formula, case, method, remark, result
gas-phase protolysis Pt(CH3)3Cp + PH3 → Pt(CH3)2(PH2)Cp + CH4, -, ωB97X-D3(BJ), -, entropy change of the reaction at 298 K and 1 bar -19.7 J/(mol K); ΔZPVE from reactants to products 6.6 kJ mol⁻¹
gas-phase protolysis Sc(Me-amd)3 + HCl → Sc(Me-amd)2Cl + HMe-amd, "HMe-amd: N,N'-dimethylacetamidine, Me-amd: N,N'-dimethylacetamidinate", ωB97X-D3(BJ), -, entropy change of the reaction at 298 K and 1 bar 55.2 J/(mol K); ΔZPVE from reactants to products 14.7 kJ mol⁻¹
gas-phase protolysis IrCp(CO)2 + HCl → IrCl(CO)2 + CpH, -, ωB97X-D3(BJ), -, entropy change of the reaction at 298 K and 1 bar 39.4 J/(mol K)
gas-phase protolysis Cu(dmap)2 + H2O2 → Cu(dmap)(OOH) + Hdmap, "Hdmap: 1-dimethylamino-2-propanol, dmap: 1-dimethylamino-2-propoxide", ωB97X-D3(BJ), -, entropy change of the reaction at 298 K and 1 bar 48.8 J/(mol K); ΔZPVE from reactants to products -0.1 kJ mol⁻¹
the gas-phase abstraction Co(tmeda)Cl2 + Cl → Co(CH3N(CH3)CH2CHN(CH3)CH3)Cl2 + HCl, tmeda: tetramethylethylenediamine, ωB97X-D3(BJ), spin-contaminated, entropy change of the reaction at 298 K and 1 bar 40.1 J/(mol K); ΔZPVE from reactants to products -18.4 kJ mol⁻¹
bimolecular gas-phase O-transfer step from Mo(CH2CHCHCH2)2 + N2O to MoO(CH2CHCHCH2)2 + N2, -, ωB97X-D3(BJ), -, entropy change of the reaction at 298 K and 1 bar -0.4 J/(mol K); ΔZPVE from reactants to products -3.7 kJ mol⁻¹
gas-phase reaction Hf(MeCp)2(CH3)2 + cyclo[NHSiH2NHSiH2] → Hf(NHSiH2NHSiH2CH3)(MeCp)2(CH3), second reactant: a molecular model of a silazane ring of two Si; surface modeled: silicon nitride, ωB97X-D3(BJ), a structure keeps a stray imaginary mode, entropy change of the reaction at 298 K and 1 bar -175.5 J/(mol K); ΔZPVE from reactants to products 9.6 kJ mol⁻¹
gas-phase reaction Mo(MeCp)(CO)2(NO) + SiH(OSiH3)3 → MoH(CO)2(NO) + Si(OSiH3)3(cyclo[C(CH3)CHCHCHCH]), second reactant: a molecular model of a hydride; surface modeled: silica, ωB97X-D3(BJ), -, entropy change of the reaction at 298 K and 1 bar 19.4 J/(mol K); ΔZPVE from reactants to products -10.5 kJ mol⁻¹
gas-phase proton-transfer reaction WO2(OH)Cl + H2O → WO2(OH)2 + HCl, -, ωB97X-D3(BJ), -, entropy change of the reaction at 298 K and 1 bar -10.1 J/(mol K); ΔZPVE from reactants to products -7.4 kJ mol⁻¹
the gas-phase protolysis CoCp(CO)2 + CH3OH → Co(CH3O)(CO)2 + CpH, -, ωB97X-D3(BJ), -, entropy change of the reaction at 298 K and 1 bar 54.3 J/(mol K)
the gas-phase insertion AlCl3 + GeH2 → Al(GeH2Cl)Cl2, -, ωB97X-D3(BJ), the bond is only partly broken in the product, entropy change of the reaction at 298 K and 1 bar -146.5 J/(mol K); ΔZPVE from reactants to products 13.0 kJ mol⁻¹
ligand-exchange pathway from MoO(CH3)3Cl + Al(CH3)3 to MoO(CH3)4 + Al(CH3)2Cl in the gas phase, -, ωB97X-D3(BJ), -, entropy change of the reaction at 298 K and 1 bar 14.2 J/(mol K); ΔZPVE from reactants to products -2.0 kJ mol⁻¹
the gas-phase reaction Ru(chd)(CO)2 + Si(OH)2(OSiH3)2 → RuH(OSi(OH)(OSiH3)2)(chd)(CO)2, "second reactant: a molecular model of a geminal silanol; surface modeled: silica; chd: 1,3-cyclohexadiene", ωB97X-D3(BJ), "the new group bends back onto the metal, which a surface may not allow", entropy change of the reaction at 298 K and 1 bar -224.6 J/(mol K); ΔZPVE from reactants to products 4.5 kJ mol⁻¹
the gas-phase protolysis VCl4 + HCOOH → V(HCOO)Cl3 + HCl, -, ωB97X-D3(BJ), -, entropy change of the reaction at 298 K and 1 bar -13.6 J/(mol K); ΔZPVE from reactants to products -11.0 kJ mol⁻¹
vapor-phase protolysis Ir(cod)Cp + CH3OH -> Ir(CH3O)(cod) + CpH, "cod: 1,5-cyclooctadiene", ωB97X-D3(BJ), -, entropy change of the reaction at 298 K and 1 bar 20.8 J/(mol K); ΔZPVE from reactants to products -4.1 kJ mol⁻¹
gas-phase proton-transfer reaction MoBr4 + H2O2 → Mo(OOH)Br3 + HBr, -, ωB97X-D3(BJ), -, entropy change of the reaction at 298 K and 1 bar -1.0 J/(mol K); ΔZPVE from reactants to products -9.1 kJ mol⁻¹
gas-phase proton-transfer reaction GeH4 + (CH3)2NNH2 → GeH3NHN(CH3)2 + H2, -, ωB97X-D3(BJ), -, entropy change of the reaction at 298 K and 1 bar -23.1 J/(mol K); ΔZPVE from reactants to products -17.9 kJ mol⁻¹
gas-phase addition Mo((CH3)3CN)2Cl2 + SiH4 → Mo((CH3)3CNH)((CH3)3CN)(SiH3)Cl2, -, ωB97X-D3(BJ), -, entropy change of the reaction at 298 K and 1 bar -152.3 J/(mol K); ΔZPVE from reactants to products 17.6 kJ mol⁻¹
gas-phase abstraction Ru(cymene)(chd) + H → Ru(cyclo[C(C(CH3)2)CHCHC(CH3)CHCH])(chd) + H2, "chd: 1,3-cyclohexadiene, cymene: p-cymene", ωB97X-D3(BJ), -, entropy change of the reaction at 298 K and 1 bar 29.0 J/(mol K)
the gas-phase reaction MoCl5 + Si(CH3)(OSiH3)3 → Mo(CH3)Cl4 + SiCl(OSiH3)3, second reactant: a molecular model of a methyl; surface modeled: a low-k organosilicate, ωB97X-D3(BJ), -, entropy change of the reaction at 298 K and 1 bar 21.8 J/(mol K)
the gas-phase abstraction SiH(N(CH3)2)3 + O → Si(N(CH3)2)3 + OH, -, ωB97X-D3(BJ), -, entropy change of the reaction at 298 K and 1 bar 42.9 J/(mol K); ΔZPVE from reactants to products -3.4 kJ mol⁻¹
gas-phase ligand exchange via proton transfer VCl4 + HN(CH3)2 → V(N(CH3)2)Cl3 + HCl, -, ωB97X-D3(BJ), -, entropy change of the reaction at 298 K and 1 bar -3.2 J/(mol K); ΔZPVE from reactants to products -12.8 kJ mol⁻¹
the gas-phase oxidative addition RhCl3 + HBr → RhHBrCl3, -, ωB97X-D3(BJ), "a ground state's spin is unsure; a species has a lower, rearranged form", entropy change of the reaction at 298 K and 1 bar -127.8 J/(mol K); ΔZPVE from reactants to products 7.8 kJ mol⁻¹
gas-phase proton-transfer reaction SiI(CH3)3 + HI → SiI2(CH3)2 + CH4, -, ωB97X-D3(BJ), -, entropy change of the reaction at 298 K and 1 bar -4.7 J/(mol K); ΔZPVE from reactants to products 9.3 kJ mol⁻¹
gas-phase reaction Hf(CH3O)(MeCp)2(CH3) + Si(O)(OSiH3)2 → Hf(OSi(CH3)(OSiH3)2)(CH3O)(MeCp)2, "second reactant: a molecular model of a silanone, which is an Si=O; surface modeled: silica", ωB97X-D3(BJ), -, entropy change of the reaction at 298 K and 1 bar -213.2 J/(mol K); ΔZPVE from reactants to products 10.2 kJ mol⁻¹
gas-phase reaction Co(Me-amd)3 + H2O → Co(OH)(Me-amd)2 + HMe-amd, "Me-amd: N,N'-dimethylacetamidinato", PBE0-D3(BJ), not checked against measurements, entropy change of the reaction at 298 K and 1 bar 70 J/(mol K)
the gas-phase silylation ScBr3 + Si2Cl6 → Sc(SiCl3)Br2 + SiBrCl3, -, ωB97X-D3(BJ), an atom bridges the metal and another atom in the product, entropy change of the reaction at 298 K and 1 bar 18.8 J/(mol K); ΔZPVE from reactants to products -1.2 kJ mol⁻¹
abstraction reaction Ta(CH3)3Cl2 + SiCl3 → Ta(CH3)3Cl + SiCl4 in the gas phase, -, ωB97X-D3(BJ), -, entropy change of the reaction at 298 K and 1 bar 8.6 J/(mol K); ΔZPVE from reactants to products -5.2 kJ mol⁻¹
gas-phase abstraction Ru(CH2CHCH2)2(cod) + OH → Ru(cyclo[CH2CH2CHCHCH2CHCHCH])(CH2CHCH2)2 + H2O, "cod: 1,5-cyclooctadiene", ωB97X-D3(BJ), -, entropy change of the reaction at 298 K and 1 bar 32.2 J/(mol K); ΔZPVE from reactants to products -6.6 kJ mol⁻¹
gas-phase ligand exchange Cu(iPr-amd) + SiH2I2 → CuI + SiH2IN(C(CH3)(NCH(CH3)2))(CH(CH3)2), "iPr-amd: N,N'-diisopropylacetamidinate", ωB97X-D3(BJ), -, entropy change of the reaction at 298 K and 1 bar -20.9 J/(mol K); ΔZPVE from reactants to products 7.4 kJ mol⁻¹
homogeneous gas-phase silylation step CoCl2 + SiH2Cl2 → Co(SiHCl2)Cl + HCl, -, ωB97X-D3(BJ), a ground state's spin is unsure; an atom bridges the metal and another atom in the product, entropy change of the reaction at 298 K and 1 bar 13.6 J/(mol K); ΔZPVE from reactants to products -7.2 kJ mol⁻¹
gas-phase proton-transfer reaction Ta(CH3)3Cl2 + N2H4 → Ta(NH2NH)(CH3)3Cl + HCl, -, ωB97X-D3(BJ), -, entropy change of the reaction at 298 K and 1 bar -32.2 J/(mol K); ΔZPVE from reactants to products -7.5 kJ mol⁻¹